At the TASK level, Al6BP7 (R3m, No. 160) shows a mean electron mass of 0.20 m_e.
According to rMS-RPBEl, BaSbAs (Amm2) (at 1.5 GPa) has a volume of 31.8 Å³/atom.
According to LDA, MgCdZn3Se5 (Imm2, No. 44) has a volume of 23.5 Å³/atom.
At the TPSS level, Cd4HgS4Te (Imm2, No. 44) (+2% isotropic strain within the (001) plane) shows a computed band gap of 0.51 eV.